First-principles data

At the PBEsol at r2SCAN's lattice level, a nearest-neighbor H_{i}–H_{i} pair in diamond cubic elemental silicon (Fd-3m) (charge 0, nearly D2d symmetry, local vibrational mode: the highest of 4, mainly a stretch of H-H) shows a harmonic frequency calculated in the 64-atom host supercell with one k-point of 3452 cm-1.
According to RPBE at r2SCAN's lattice, a nearest-neighbor C_{i}–C_{i} pair in 4H-carborundum (4H polytype, charge +2, Cs symmetry, local vibrational mode: the highest of 4, shared by the defect's C and C) has a harmonic frequency ω of 1788 cm-1.
According to RPBE at r2SCAN's lattice, a nearest-neighbor C_{Al}–H_{i} pair in sapphire (aluminium oxide) (charge 0, C3 symmetry, local vibrational mode: the highest of 4, mainly a stretch of C-H) has a harmonic frequency ω of 3599 cm-1.
According to rev-vdW-DF2, the band of the O-H stretch of OH bonded to Hf (one mode per cell) at the reacting site after the step Mo(CO)6 → Mo(CO)5* + CO on OH-covered monoclinic HfO2(-111) (2.3 terminal OH nm⁻², 2.3 bridging OH nm⁻²) (in-plane cell area of 1.3 nm²) (remark: such values missed their lab check in r2SCAN+rVV10; the product may have lower forms) has a harmonic frequency ω of 3676 cm-1.
At the r2SCAN+rVV10 level, the band of the C-H stretch of CH3 bonded to Si (one mode per cell) on amorphous SiO2 with 4.1 Si-CH3 per nm² (in-plane cell area of 1.5 nm²) (remark: such values missed their lab check in r2SCAN+rVV10; one small patch, and a learned potential made the glass) shows a harmonic frequency ω of 3277 cm-1, a band position with Morse anharmonic correction of 3152 cm-1 and a harmonic frequency of the deuterated isotopologue (D replacing H) of 2411 cm-1.
At the PBEsol at r2SCAN's lattice level, C on Si's site next to C on Si's site in β-Si3N4 (P63/m) (charge -4, C1 but nearly Cs symmetry, local vibrational mode: the highest of 5 found about its light atoms, an asymmetric N-C-C stretch) (remark: the structure may be metastable in r2SCAN; further local modes may be missing) shows a harmonic frequency ω of 2185 cm-1.
At the PBEsol at r2SCAN's lattice level, a nearest-neighbor Ga_{Hf}–H_{i} pair in ordered Hf0.5Zr0.5O2 (Pc) (polar orthorhombic phase, Hf and Zr in alternate (001) planes, charge -2, C1 symmetry, local vibrational mode: the 2nd highest of 3) (remark: the structure may be metastable in r2SCAN) shows a harmonic frequency ω of 1324 cm-1.